DFT results

Au$_{2}$Sb$_{3}$ [P6$_{3}$/mmc, hexagonal], (0001)-oriented surface / r2SCAN+D4 / work function: 4.4 eV
Ca$_{3}$PdN [Pnma, orthorhombic], (100)-oriented surface / r²SCAN / work function: 2.6 eV
YScAl [Cmcm], (010) surface / r²SCAN / work function: 3.5 eV
monoclinic NbTe$_{2}$ [C2/m, monoclinic], (20$\bar{1}$)-oriented surface / r2SCAN+rVV10 / work function: 5.0 eV
Pd$_{6}$Al [R$\bar{3}$m, rhombohedral], (11$\bar{2}$0)-oriented surface / r²SCAN / work function: 5.0 eV
NdB6 [Pm-3m], (211) surface / r²SCAN / work function: 4.2 eV; vs expt.: NdB6 (Pm-3m): work function = 3.31 eV (thermionic)
In$_{5}$Sn$_{2}$Bi$_{5}$ [C2/m, monoclinic], (20$\bar{1}$)-oriented surface / RPBE / work function: 3.9 eV
Er$_{6}$CoTe$_{2}$ [Amm2, orthorhombic], (010)-oriented surface, no spin / PBEsol / work function: 3.1 eV
Ti$_{4}$GaN$_{2}$ [P6$_{3}$/mmc, hexagonal], (10$\bar{1}$3)-oriented surface / r²SCAN / work function: 3.6 eV
Dy2Rh3Si [R-3m], (20-25) surface / r²SCAN / work function: 3.6 eV
WFeB [Pnma, orthorhombic], (001)-oriented surface / r²SCAN / work function: 4.3 eV
Ta2Mn [I4/mmm], (103) surface, no spin / r²SCAN / work function: 4.7 eV
Ti2Co3Sn [P-3m1], (10-14) surface / r²SCAN / work function: 4.5 eV
Cu6Ge [R-3m], (01-18) surface / r²SCAN / work function: 4.6 eV
Gd3TlO [Pm-3m], (221) surface / r2SCAN+rVV10 / work function: 3.3 eV
Hf$_{6}$N [P$\bar{3}$1c, trigonal], (11$\bar{2}$2)-oriented surface / r²SCAN / work function: 3.9 eV
AgSe$_{2}$ [Pa$\bar{3}$, cubic], (100)-oriented surface / r²SCAN / work function: 5.2 eV
ZrTi$_{2}$ [P6/mmm, hexagonal], (10$\bar{1}$2)-oriented surface / r²SCAN / work function: 3.7 eV
Zr$_{2}$GeN [P6$_{3}$/mmc, hexagonal], (10$\bar{1}$1)-oriented surface / PBEsol / work function: 3.8 eV
Pd$_{2}$Cu$_{5}$ [C2/c, monoclinic], (201)-oriented surface / r²SCAN / work function: 4.8 eV
SrLaNi8B2 [P6/mmm], (11-20) surface, no spin / PBEsol / work function: 3.7 eV
NbSe4 [P4/mcc], (100) surface / r²SCAN / work function: 5.4 eV
Sc2Al [P63/mmc], (21-30) surface / r2SCAN+rVV10 / work function: 3.7 eV
Th$_{5}$As$_{4}$Se [Immm, orthorhombic], (010)-oriented surface / r2SCAN+rVV10 / work function: 3.1 eV